{"formula": "bond scission of adsorbed MoCl₅ that gives MoCl₄* and Cl* on molybdenum (321)", "xc": "rev-vdW-DF2", "remark": "the saddle has no imaginary mode on a rigid slab; it probably has a faster way to split; the saddle is mainly another motion than the bond's breaking; further bonds break past the saddle", "d(Mo–Cl) at the transition state for the bond being cleaved [Å]": 2.58, "total net Bader charge of the adsorbed species in the TS geometry [e]": -1.80, "zero-point energy contribution to the forward activation barrier [eV]": -0.01}
{"formula": "MoONCl₃(a) + H(a) → MoONCl₂(a) + HCl(a) step on a β-Mo₂N(001) slab with both Mo and N in the terminating layer", "xc": "rev-vdW-DF2", "remark": "the saddle is mainly another motion than the bond's breaking", "d(Mo–Cl) at the transition state for the bond being cleaved [Å]": 3.45, "chlorine-hydrogen distance in the activated complex (bond being formed) [Å]": 1.31, "imaginary frequency of the transition state (magnitude, rigid slab) [1/cm]": 199, "total net Bader charge of the adsorbed species in the TS geometry [e]": -2.01, "zero-point energy contribution to the forward activation barrier [eV]": 0.04}
{"formula": "reaction MoO2Cl2* + H* → MoO2Cl* + HCl* on Si-terminated tetragonal MoSi2(112) precovered with 7.3 H per nm²", "case": "1.24 nm² of surface per periodic cell", "xc": "rev-vdW-DF2", "remark": "the barrier may be far too high, as the path may not begin at the reactant's lowest pose; the surface itself rearranges; the layer rearranges into a higher form than its reference, and a lower one may exist", "d(Mo–Cl) at the transition state for the bond being cleaved [Å]": 3.19, "chlorine-hydrogen distance in the activated complex (bond being formed) [Å]": 1.34, "imaginary frequency of the transition state (magnitude, rigid slab) [1/cm]": 84, "total net Bader charge of the adsorbed species in the TS geometry [e]": -2.43, "zero-point energy contribution to the forward activation barrier [eV]": -0.06}